gas-phase ligand-exchange reaction SiH3N(CH3)2 + BCl3 → SiH2ClN(CH3)2 + BHCl2 / transition-state theory with Eckart tunneling on ωB97M-V//ωB97X-D3(BJ) (remark: not checked against measurements) / decadic logarithm of the fraction of reactive collisions in the infinite-pressure limit at 100 °C: -11.9 / decadic logarithm of the fraction of reactive collisions in the infinite-pressure limit at 200 °C: -10.6 / decadic logarithm of the fraction of reactive collisions in the infinite-pressure limit at 300 °C: -9.8 / decadic logarithm of the fraction of reactive collisions in the infinite-pressure limit at 400 °C: -9.2
gaseous In(CH3)3 / ωB97X-D3(BJ) / dipole moment μ: 0.01 D
formation of Mo(NH)(OH)* from MoO(NH2)* on the Mo/N-terminated (001) surface of β-Mo2N / RPBE//rev-vdW-DF2 (remark: a much lower path may exist) / activation energy (E_a) relative to the adsorbed reactant state: 2.70 eV
amorphous ternary oxide containing gallium and zinc in a mole ratio of 1 to 1, Zn atom (bonded to 4 O; 3.48 Å from the defect) at an O vacancy (charge +2; the missing O was bonded to 1 Ga and 2 Zn; nearest metals Ga at 1.8 Å, Zn at 2.1 Å, Zn at 2.2 Å, Ga at 3.2 Å and Zn at 3.5 Å) / DFT (r2SCAN) (remark: not checked against measurements; a learned potential made the glass; without the cell's charged background, about 0.2 eV higher per unit of positive charge; with the core hole its sign may differ) / initial-state contribution to the Zn 1s binding energy shift from the average over Zn atoms in the defect-free film: 0.55 eV / Zn 1s binding energy shift in the initial-state approximation, relative to the same atom without the defect: 0.13 eV
the asymmetric 35.4° grain boundary (1 -4 1)/(-11 -4 5) (Σ27) in fluorite CoSi2 / PBEsol + Landauer transport (remark: the same calculation in r2SCAN missed its lab check on pure metals' clean boundaries; may depend on the cell's size; may not be converged) / specific resistance: 2.17 fΩ m² / mean electron reflection probability: 63.8 % / G/A (Landauer): 0.2931 ×10¹⁵ S/m²
beta-Si3N4, N self-interstitial, net spin 1 μB at charge +2 and 0 μB at charge +1 / HISS + one-dimensional multiphonon theory with HSE06 coupling (remark: such values missed their lab check badly, and real capture can be far faster) / hole capture cross section by direct multiphonon emission at room temperature for the defect in charge state +1: 7.3e-23 cm²
interstitial C at the metastable form of the coincidence interface of NiAl(110) with N-terminated wurtzite AlN(000-1), one solute atom per 0.93 nm², matched at 8:11 surface cells, rotated by 12.4°, AlN strained by 3.7% and -2.7% / DFT-PBEsol (remark: the same calculation in r2SCAN missed its lab check; an idealized interface, with no sites tried inside the AlN; the clean interface may be only metastable; the conductor would break within itself first; the fracture surfaces are metastable; includes a transfer of charge that parted faces wouldn't have) / Rice-Wang embrittlement energy per solute atom, signed negative for embrittlers and positive for cohesion enhancers, solute ending up on the AlN fracture surface: -3.48 eV
CH3F on hydroxylated anatase TiO2(001) with 4.7 terminal OH per nm², coverage 0.78 per nm², intact / RPBE-D3//r2SCAN+rVV10 (remark: not checked against measurements; the real surface's reconstruction is left out) / adsorption energy, defined as E(adsorbate/surface) − E(surface) − E(free adsorbate): -0.36 eV
B–H bond scission in adsorbed BH to give adatoms on fluorine-precovered Mo(110) (10.7 F atoms/nm²), 1.12 nm² cell / harmonic transition-state theory on rev-vdW-DF2 (remark: this method missed its lab check on clean surfaces' barriers; the layer rearranges into a higher form than its reference, and a lower one may exist; the layer has a lower arrangement that the search missed; the barrier may be too high, as the path starts above the reactants' lowest state) / log10(k_f/s⁻¹) at 200 °C: 5.9 / log10(k_f/s⁻¹) at 300 °C: 7.1 / log10(k_f/s⁻¹) at 400 °C: 7.9
monoclinic HfO2 (space group P21/c), interstitial Ir, net spin 1 μB at charge 0 and 0 μB at charge -1, in a metastable form at charge -1 / hybrid DFT (HSE06) (remark: one charge is never the lowest (negative U); the host also self-traps holes; such energies were too low in their lab check) / photon energy of vertical emission on hole capture at charge -1, if radiative: 2.72 eV / vertical photoionization energy for hole emission from charge state 0: 5.37 eV
bare (0001) surface of α-Al2O3, surface O atom (bonded to 2 Al, and to Si of the adsorbate; 0.3 Å above the adsorbate-free surface's top heavy atom) beside reacted SiH3(NEt2) (split into C4H12NSi (on Al and O) and H (on Al)), coverage 0.73 per nm² / r2SCAN on r2SCAN+rVV10 geometries (remark: other products may be lower) / O Bader charge (ground state): -1.68 e / Bader charge on O in the core-hole state, including the charge of the hole: -0.98 e
a-SiO2 with a surface OH coverage of 4.1 per nm², MoOCl4 adsorbed on a full inhibitor layer of ethanol (bound by EtOH + OH* → C2H5O* + H2O; 3.4 per nm²), 1.45 nm² cell / HSE06-D3(BJ)//r2SCAN+rVV10 (remark: not checked against measurements; one patch of a glass that a learned potential made; the slab has a lower form) / E_ads of the molecule (negative = bound): -0.79 eV
bare Pt(111), HfCl4 adsorbed on a full inhibitor layer of trimethoxy(propyl)silane (bound by Si(nPr)(OMe)3 → SiC6H15O3* + ½ H2; 1.8 per nm²), 1.67 nm² cell, gas at 10 Pa / transition-state theory on rev-vdW-DF2//r2SCAN+rVV10 (remark: not checked against measurements; with estimated vibrations) / log10 θ_mol,eq (fractional, non-reactive) at 250 °C: -2.2
one added water molecule (whole or as two hydroxyls) in amorphous In-Ga oxide (In:Ga = 2:1), at a site beside a void where it rests at charge 0 as two hydroxyls, with O bonded to Ga at 1.86 Å, In at 2.16 Å, and O bonded to Ga at 1.87 Å, In at 2.17 Å / hybrid DFT (HSE06) (remark: a learned potential made the glass; not checked against measurements, and a related check on crystals missed; one site in one model) / total energy of the two-hydroxyl configuration minus that of the molecular configuration: -0.75 eV
In-Ga-Zn oxide (amorphous, 5:1:3 metal atomic ratio), O atom (bonded to 3 In; 3.81 Å from the defect) at interstitial H (charge -1; as H on metal; nearest metals In at 1.8 Å, Zn at 1.9 Å, In at 2.7 Å, Zn at 2.8 Å and Zn at 3.6 Å) / LAK on r2SCAN geometries (remark: such values missed their lab check; a learned potential made the glass; usually not the lowest form at this charge) / electric quadrupole coupling constant C_Q of the O-17 nucleus: 4.54 MHz
amorphous ternary oxide containing indium and zinc in a mole ratio of 1 to 3, O atom (neighbours Zn at 1.88 Å (which has 3 O), Zn at 2.06 Å (4 O), Zn at 2.06 Å (4 O), In at 2.19 Å (6 O)), defect-free, quenched sample 4, 1 eV broadening, energy scale calibrated to ZnO's measured peak / r2SCAN with half a core hole (remark: not checked against measurements; a learned potential made the glass) / peak absorption cross section at the oxygen K edge (1st peak out of 3): 0.85 Mb / oxygen K-edge photoabsorption cross section at peak 2 of 3: 1.17 Mb / O K-edge absorption cross section at the 3rd of 3 peaks: 0.43 Mb
NH2/NH3-terminated AlN(0001), with NH2 on 3/4 and NH3 on 1/4 of the topmost Al atoms, reaction N-H* + Ru(dmpd)2 → N-Ru(dmpd)* + Hdmpd (Ru(dmpd)2 = bis(2,4-dimethylpentadienyl)ruthenium), 1.00 nm² cell / HSE06-D3(BJ)//r2SCAN+rVV10 (remark: r2SCAN+rVV10 missed its lab check on barriers; a lower path may exist; the polar slab has an unscreened field) / E_TS − E_IS, with the adsorbed state as initial state (IS): 2.92 eV / apparent barrier (transition state vs. separated reactants): 2.19 eV
2H-WSe2, substitutional Er impurity at the W site / r2SCAN+rVV10 with HSE06 band edges (remark: a charge may not be stable; this method missed its lab check) / lower limit of the stable charge states: -3 e
dissociation of adsorbed SiH2I2 into adsorbed SiH2I and an adsorbed I atom on Ni-terminated δ-Ni2Si(100) (axes b < a < c) / optB88-vdW//rev-vdW-DF2 (remark: the same calculation in rev-vdW-DF2 missed its lab check; it probably has a faster way to split) / transition-state energy relative to the gas-phase reactant: -2.25 eV
step c-[C(CH)CCHCHCH](ad) → c-[C(CH)CCCHCH](ad) + H(ad) on the Si-terminated (011) facet of PtSi (b < a < c) / harmonic transition-state theory on RPBE//rev-vdW-DF2 / log10(k_f/s⁻¹) at 200 °C: -13.9 / log10(k_f/s⁻¹) at 300 °C: -9.3 / log10(k_f/s⁻¹) at 400 °C: -6.0 / log10 of the reverse rate constant in s⁻¹ at 300 °C, per site at unit coverages: -0.9
a single Ru adatom at an A step (with a square microfacet) of Ru(0001) / transition-state theory on r2SCAN+rVV10 with PBEsol's prefactor (remark: this method missed its lab check on barriers; the slab's magnetism may be an artefact; the prefactor is assumed, and may be tenfold off) / exchange rate per path for step descent at 25 °C: 20000 s⁻¹ / exchange rate per path for step descent at 100 °C: 900000 s⁻¹ / exchange rate per path for step descent at 250 °C: 7e+07 s⁻¹ / exchange rate per path for step descent at 400 °C: 7.8e+08 s⁻¹
the reaction Rh(cod)(Cp)* + O* → Rh(cyclo[CH2CH2CHCHCH2CHCHCH])(Cp)* + OH* on Rh(111) precovered with 5.1 O per nm², 1.57 nm² cell, cod: 1,5-cyclooctadiene / harmonic transition-state theory on rev-vdW-DF2 (remark: this method missed its lab check on clean surfaces' barriers; may be too fast, as any rise to the separated fragments isn't counted) / log₁₀(k_1/s⁻¹), forward step, per site with θ = 1 for each adsorbed reactant, T = 200 °C: -0.6 / log₁₀(k_1/s⁻¹), forward step, per site with θ = 1 for each adsorbed reactant, T = 300 °C: 1.7 / log₁₀(k_1/s⁻¹), forward step, per site with θ = 1 for each adsorbed reactant, T = 400 °C: 3.3
gas-phase dissociative ionization e⁻ + MoMe(CO)3 → Mo(CO)3⁺ + CH3 + 2 e⁻ / CCSD(T)//ωB97X-D3(BJ) (remark: not checked against measurements) / thermochemical threshold at 0 K: 9.68 eV
Σ37 (610)[001] symmetric tilt grain boundary in CsCl-type IrAl / r2SCAN + Landauer transport (remark: this method missed its lab check on pure metals' clean boundaries; may not be converged) / specific resistance: 4.92 fΩ m² / mean electron reflection probability: 61.3 % / G/A (Landauer): 0.1246 ×10¹⁵ S/m²
amorphous InGaZnO4 quenched at 270 K/ps, O atom (neighbours Ga at 1.84 Å (which has 4 O), Ga at 1.91 Å (5 O), Zn at 2.02 Å (5 O)), defect-free, quenched sample 5 / HSE06 ΔSCF on r2SCAN geometries (remark: not checked against measurements; a learned potential made the glass) / E_B(O 1s) − ⟨E_B(O 1s, defect-free film)⟩: -0.44 eV
In-Ga-Zn oxide (amorphous, 1:2:1 metal atomic ratio), O atom (bonded to 1 In and 2 Ga; 3.52 Å from the defect) at interstitial H (charge +1; as a hydroxyl; nearest metals Zn at 2.5 Å, Zn at 2.5 Å, Zn at 2.5 Å, Ga at 3.2 Å and Ga at 3.2 Å) / LAK on r2SCAN geometries (remark: such values missed their lab check; a learned potential made the glass) / electric quadrupole coupling constant C_Q of the O-17 nucleus: 5.49 MHz
isolated neutral F–Rb atom pair, lowest electronic state found, spin-unrestricted / scalar-relativistic r2SCAN / net unpaired electron count at an internuclear distance of 1 Å: 0.00 / net unpaired electron count at an internuclear distance of 1.1 Å: 0.00 / net unpaired electron count at an internuclear distance of 1.2 Å: 0.00 / net unpaired electron count at an internuclear distance of 1.3 Å: 0.00 / net unpaired electron count at an internuclear distance of 1.4 Å: 0.00 / net unpaired electron count at an internuclear distance of 1.5 Å: 0.00
decomposition of surface-bound SiHF to surface-bound SiH and fluorine adatom on Ir(211) / rev-vdW-DF2 / TS F···Si distance (bond cleavage): 2.26 angstrom / ν‡ (magnitude of the imaginary frequency, fixed slab): 243 1/cm / transition-state net Bader charge of the adsorbate: 0.30 e / ZPE(TS) − ZPE(reactant state): -0.05 eV
amorphous Ta2O5 film with TiN(001) top and bottom electrodes and 5.2 × 10¹⁴ cm⁻² of extra oxygen, N atom (bonded to 6 Ti at 2.07 to 2.36 Å; 2.2 Å into the electrode from the electrode's outer plane) in a stack / r2SCAN ΔSCF (remark: atoms' shifts narrowly missed their lab check; one small model of the interface) / N 1s BE (vs. E_F, calibrated to one measured line): 396.94 eV / shift in N 1s binding energy from its average over the electrode's interior nitrogen atoms: -0.32 eV
one Cr atom on free-standing graphene with a divacancy whose 4 rim atoms are each terminated by one H / rev-vdW-DF2 on r2SCAN+rVV10 geometries (remark: the same calculation in r2SCAN+rVV10 missed its lab check; a lower state that displaces an atom of the sheet isn't counted) / E_sheet + E_free atom − E_sheet+atom at the most stable site: 1.20 eV / most favourable site energy, adatom on the perfect sheet taken as zero: -0.79 eV
substitutional Sb at a Si dangling-bond site back-bonded to three N atoms near the SiO2/Si3N4 interface, 2.0 Å into the amorphous Si3N4 from interface 1 / hybrid DFT (HSE06) (remark: one site in one model; not checked against measurements) / passivation reaction energy (negative if exothermic) exchanging atoms with rhombohedral Sb and Si (Fermi level at mid-gap of amorphous Si3N4): 1.03 eV
orthorhombic RbAu3Ga2 intermetallic (space group Pnma), r2SCAN structure, axes b < c < a / hybrid DFT (HSE06) / average Fermi velocity: 6.15 ×10⁵ m/s